First-principles data

SnO2 (P6222) by r²SCAN -> relative total energy (C2221 phase taken as zero) 24.18 meV/atom
stishovite (SiO$_{2}$) by PBE -> relative total energy (C2221 phase taken as zero) 197.0 meV/atom
tetragonal GaPO$_{4}$ (I$\bar{4}$, tetragonal) by PBE -> relative total energy (C2221 phase taken as zero) -6.40 meV/atom
tetragonal H$_{2}$O (P4$_{2}$nm, tetragonal) by PBE+D3(BJ) -> relative total energy (C2221 phase taken as zero) 11.00 meV/atom